[DFT (PBEsol)] tetragonal NiW in P4/mmm: ΔH_f = 0.04 eV per atom
[DFT-LDA] cubic MnLi in Pm-3m, in the MnV lattice: net magnetic moment μ = 1.51 Bohr magnetons per atom
[DFT (PBEsol)] orthorhombic TiTaGe2 in Pmm2, under biaxial strain of -1% in the (100) plane (remark: doubtful): elastic strain energy = 2.361 meV per atom
[MACE-MPA-0+D3(BJ) (machine-learned potential)] trigonal Hg3Zn3S5Se in P3m1, ε_biax = +2% in the (0001) plane, all other strains zero: elastic strain energy = 7.010 meV per atom, avg. in-plane stress (+ = tension) = 2.312 GPa
[DFT (PBEsol)] tetragonal BaSr2Sn3O9 in P4/mmm, under biaxial strain of -3% in the (001) plane: cell length a = 3.962 Å, unit-cell parameter c = 12.47 Å, volumetric mass density = 6.892 g/cm³, average nearest-neighbor distance = 2.165 Å, shortest center-to-vertex distance in the Sn coordination polyhedron = 1.981 Å, distance from tin to the furthest atom in its first coordination sphere = 2.112 Å
[DFT (PBE)] CaMgCuS3 in P-6, +1% uniaxial strain along [0001]: electronic density of states near the Fermi level (within about 0.2 eV) = 0.500 states/eV per atom, elastic strain energy = 0.683 meV per atom, uniaxial stress (tension positive) = 1.214 GPa
[MACE-MPA-0 (machine-learned potential)] trigonal In2B5AlN8 in P3m1, under biaxial strain of -1% in the (0001) plane: V/N = 8.5 Å³ per atom
[DFT-LDA] trigonal Cu2ZnSnO4 in P-3m1, at 8 gigapascals: V/N = 11.9 Å³ per atom